First-principles data

Task: estimate the PBEsol at r2SCAN's lattice result for the C–Mg complex (C_O–Mg_Al) in alpha-Al2O3 [R-3c, No. 167] (charge +1, C1 symmetry, local vibrational mode: the only one) (remark: its lab check passed, but had no case like this; may lie within the host's longitudinal optical band).
Answer: harmonic frequency ω 904 cm^-1

Q: What does PBEsol ΔSCF on r2SCAN+rVV10 geometries give for a C atom (in C2H5S; bonded to 3 H and C) of reacted EtSH (split into C2H5S (on Zn) and H (on O)) on (0001)-oriented wurtzite-phase ZnO, surface-hydroxylated to 5.6 bridging OH groups/nm² (surface coverage 0.92 nm⁻²) (remark: not checked against measurements; the slab has an unscreened polarization field; other products may be lower)?
A: The shift in carbon 1s binding energy from that of C bonded to 3 H and C in ethyl mercaptan vapor is -2.42 eV.